First-principles data

According to r2SCAN meta-GGA, calcium hexaborate (P2$_1$/c, #14) has a ⟨q$_{Bader}$⟩(Ca) of 1.68 e, a ⟨q$_{Bader}$⟩(B) of 2.44 e and a ⟨q$_{Bader}$⟩(O) of -1.63 e.
At the r2SCAN+U level, Sm2MnTiO6 (P21/c) shows a stiffness coefficient c$_{44}$ of 103 GPa, a stiffness coefficient c$_{55}$ of 81.0 GPa, a stiffness coefficient c$_{66}$ of 70.5 GPa, a stiffness coefficient c$_{15}$ of -0.6 GPa, a stiffness coefficient c$_{25}$ of -8.9 GPa and a stiffness coefficient c$_{35}$ of 11.8 GPa.
At the r2SCAN+rVV10 level, K$_3$AgMgCl$_6$ (R-3m, #166) shows an absolute value of eQV_zz/h at the chlorine nucleus of 4.86 MHz and a highest zero-field quadrupole resonance frequency of the Cl nuclei of 2.44 MHz.
According to r2SCAN+rVV10 shifted to the HSE06 gap, lanthanum sulfobromide (P2$_1$/c, #14) has an E$_{onset}$ (direct absorption, α = 1/μm) of 3.71 eV, a calculated absorption onset energy minus bandgap of 0.06 eV, an E$_{onset}$ (direct absorption, α = 10/μm) of 4.23 eV, a direct optical absorption coefficient α at λ = 589 nm of 0.00 per μm and an ideal solar cell efficiency for a 0.5 μm thick absorber with direct absorption only of 0.5 %.